DFT results

tetragonal ErZr$_2$TaRu$_4$ (110) surface (P4/mmm) | r2SCAN | work function: 3.31 eV
monoclinic AlGeO$_2$N (110) surface (Cc) | r2SCAN (remark: may be polar) | surface energy: 1.84 J/m²
tetragonal Sn$_2$GeSi (112) surface (I$\bar{4}$2d) | r2SCAN (remark: may be polar) | surface energy: 0.97 J/m²
K4Pd2PoSe2S (Cm) | HSE06 with spin-orbit coupling | spin splitting at the conduction edge in HSE06: 133 meV | valley splitting of the valence edge in HSE06: 0.000 meV | excess of the least direct gap over the band gap with spin-orbit coupling in HSE06: 0.42 eV